Calculated properties

The band of the antisymmetric deformation of SiH3 bonded to Ge (2 modes per cell) at the reacting site after the step SiH3Cl(g) → SiH3* + Cl* (at neighbouring atoms of two dimers in one row (bare Ge and bare Ge)) on otherwise H-covered Si(001)-2×1 (2.4 nm² cell) was studied in DFT (PBEsol) (remark: not checked against measurements; the product may have lower forms), where its infrared intensity (per cell, field normal to the surface) equals 1.9 km/mol. The band of the bend of OH bonded to Si (mixed with the motion of the slab's own bonds; Si-O stretch of OH bonded to Si; the 3rd highest in wavenumber of 4 such; one mode per cell) at the reacting site before the step O-H* + Hf(NEtMe)4 → O-Hf(NEtMe)3* + HNEtMe on amorphous SiO2 with 4.1 OH per nm² (1.5 nm² cell) was studied in r2SCAN+rVV10 (remark: not checked against measurements; one small patch, and a learned potential made the glass; less sure, as it couples to atoms that were held), where its infrared intensity (per cell, field normal to the surface) equals 62 km/mol.